crystal  symmetry  case  theory  calculated E_gap [eV]
Zn2Lu(110) surface  Imma, no. 74  film 9.1 angstroms in thickness  HISS  0.0
Sc2PdCu  P4/mmm  (110) surface, 9.2 Å film  DFT (r2SCAN)  0.0
TaH2  Fm-3m, no. 225  -  DFT (r2SCAN)  0.0
AlAgCo  I4mm, no. 107  -  HSE03  0.0
Pt4La  I4/mmm, no. 139  -  vdW-DF  0.0
Hf3TiGa2Si4  Cm  -  DFT (r2SCAN)  0.0
RbHgF2Br  P21/m  (010) surface, 4.8 Å film  HSE12s  4.4
Ba4AsBr5(100) surface  Immm, no. 71  film 9.7 angstroms in thickness  DFT (PBEsol)  1.1
Hf2Y2N3  C2/m, no. 12  -  DFT (PBEsol)  0.0
Ru3B  Cmcm  (110) surface, 5.3 Å film  hybrid DFT (HSE06)  0.0
Ga2CaSr2P4  P1, no. 1  -  SCAN+rVV10  1.3
Al8RhCuNi4  Cmmm, no. 65  -  DFT (PBEsol)  0.0